Simulation summary

1. ordered Ge0.5Si0.5O2 in No. 65, N_O (next to 1 Ge and 2 Si), 1-in-16 replacement: HSE06+D3(BJ) computed HOMO-LUMO energy gap ΔEHL 2.986 eV
2. SnSSe in P3m1, Br substituting for S (site 1 of 5), 20% Br: PBE+D3(BJ) computed HOMO-LUMO energy gap ΔEHL 0.000 eV
3. PbSiC2 in No. 156, N_C (next to 1 Si), doped with 25% nitrogen: HSEsol (remark: doubtful: the step to a band edge, which was taken from another method's bands, may not hold here) computed HOMO-LUMO energy gap ΔEHL 0.000 eV
4. ordered W0.25Mo0.75Te2 in No. 187, neutral V_Te (site 1 of 4), 36-atom supercell: LDA computed HOMO-LUMO energy gap ΔEHL 0.183 eV
5. Bi3As5 in No. 160, neutral H_i, 32-atom supercell: TPSS computed HOMO-LUMO energy gap ΔEHL 0.000 eV
6. CdZn5O6 in No. 156, P_O (site 4 of 6), 1-in-18 replacement: PBE computed HOMO-LUMO energy gap ΔEHL 0.000 eV
7. ordered In0.5Ga0.5Se0.75Te0.25 in No. 160: PBE+D3(BJ) computed HOMO-LUMO energy gap ΔEHL 0.022 eV
8. CsFeS2 in Imm2, N substituting for S (6-fold site), 1 in 16: B3LYP computed HOMO-LUMO energy gap ΔEHL 1.361 eV, net μ_spin per cell 1 Bohr magnetons, maximum local spin moment 3.456 Bohr magnetons
9. TiS2 (titanium disulfide), neutral V_Ti in a sheet, 48-atom supercell: PBE (remark: doubtful: the moment doesn't fit the electron count, so bands are partly filled on this k-mesh) computed HOMO-LUMO energy gap ΔEHL 0.000 eV
10. CdHgTe2 in P-4m2: PBE+D3(BJ) computed HOMO-LUMO energy gap ΔEHL 0.000 eV
11. ordered Ge0.4Si0.6 in No. 160, neutral V_Si (site 5 of 6), 40-atom supercell: PBE computed HOMO-LUMO energy gap ΔEHL 0.000 eV
12. In4Al2P3Sb3 in No. 8: TPSS computed HOMO-LUMO energy gap ΔEHL 0.100 eV
13. Pb2CuTeO6 in I4/m, P substituting for O (1-fold site), 1 in 30: HSE06 computed HOMO-LUMO energy gap ΔEHL 0.951 eV, net μ_spin per cell 6 Bohr magnetons, maximum local spin moment 0.757 Bohr magnetons
14. Al2NP in No. 160, Ge_P, doped with 7.69% germanium: r2SCAN computed HOMO-LUMO energy gap ΔEHL 0.000 eV
15. SrCa2MgPb2 in No. 31: HSEsol computed HOMO-LUMO energy gap ΔEHL 0.062 eV
16. ordered W0.5Mo0.5O2 in No. 187, Bi_W, 1-in-4 replacement: PBEsol computed HOMO-LUMO energy gap ΔEHL 0.000 eV
17. matlockite (PbFCl) in No. 129, neutral V_Pb, 24-atom supercell: HSE06@PBE (remark: doubtful) computed HOMO-LUMO energy gap ΔEHL 1.146 eV
18. Rb2GeS3 in No. 12, N_S (6-fold site), doped with 5.56% nitrogen: HSE06@PBE computed HOMO-LUMO energy gap ΔEHL 2.314 eV, net μ_spin per cell 1 Bohr magnetons, maximum local spin moment 0.292 Bohr magnetons
19. GeSb2Se2Te2 in No. 160, Cl_Se (6-fold site), 1-in-8 replacement: LDA computed HOMO-LUMO energy gap ΔEHL 0.000 eV
20. In4GaP2As3 in R3m, Te substituting for P (next to 4 In), 25% Te: PBEsol computed HOMO-LUMO energy gap ΔEHL 0.000 eV
21. ordered HgSe0.5Te0.5 in No. 160, Al_Hg (next to 1 Se and 3 Te), 1-in-14 replacement: PBEsol+U computed HOMO-LUMO energy gap ΔEHL 0.000 eV
22. AlAs (aluminum arsenide) in No. 119, neutral V_As, biaxially strained by -1% in the (001) plane, cell of 32 atoms: PBEsol (remark: doubtful: the moment doesn't fit the electron count, so bands are partly filled on this k-mesh) computed HOMO-LUMO energy gap ΔEHL 0.000 eV
23. ordered GaTe0.5Se0.5 in No. 156, neutral Cu_i, 48-atom supercell: PBE+D3(BJ) computed HOMO-LUMO energy gap ΔEHL 0.000 eV
24. SnSi5Ge6 in No. 6, Ga_Si (site 4 of 5), 1-in-10 replacement: PBE computed HOMO-LUMO energy gap ΔEHL 0.000 eV
25. ZrSiS (zirconium silicon sulfide) in No. 129, Ti_Zr, -2.4% biaxial strain in the (001) plane, 1/8 doping: PBEsol computed HOMO-LUMO energy gap ΔEHL 0.000 eV
26. YBiO4 in No. 141: HSE06@PBE computed HOMO-LUMO energy gap ΔEHL 2.532 eV
27. β-mercury sulfide: LAK computed HOMO-LUMO energy gap ΔEHL 0.071 eV
28. Li2Co3NbO8 in No. 166, neutral V_Co, 28-atom supercell: PBEsol computed HOMO-LUMO energy gap ΔEHL 0.000 eV
29. ordered Ge0.75Si0.25 in No. 156, neutral Ge_Si, 36-atom supercell: LDA computed HOMO-LUMO energy gap ΔEHL 0.000 eV
30. willemite-II silicon nitride, C_N, 1-in-16 replacement: PBEsol0 computed HOMO-LUMO energy gap ΔEHL 3.067 eV, net μ_spin per cell 1 Bohr magnetons, maximum local spin moment 0.377 Bohr magnetons
31. NaSnSb in No. 186, neutral V_Sn, 24-atom supercell: PBE (remark: doubtful: the moment doesn't fit the electron count, so bands are partly filled on this k-mesh) computed HOMO-LUMO energy gap ΔEHL 0.000 eV
32. ordered GaP0.6As0.2Sb0.2 in No. 8, neutral V_Ga (site 5 of 5), 30-atom supercell: HSE03 computed HOMO-LUMO energy gap ΔEHL 0.000 eV, maximum local spin moment 0.151 Bohr magnetons